Q: What does HSE06 ΔSCF give for a Zr atom (bonded to 1 N at 1.95 Å and 6 O at 2.12 to 2.37 Å; bonded to the added N; 1.5 Å into the orthorhombic Hf0.5Zr0.5O2 from the interface) at an O vacancy with added N (charge -1; 0.8 Å into the orthorhombic Hf0.5Zr0.5O2 from the interface) in a stack of orthorhombic Hf0.5Zr0.5O2(100) slab supported on non-crystalline SiO2 (remark: atoms' shifts narrowly missed their lab check; one small model of the interface; the alloy is an ordered stand-in)?
A: The Zr 3d BE shift vs. the same atom without the defect is -1.07 eV.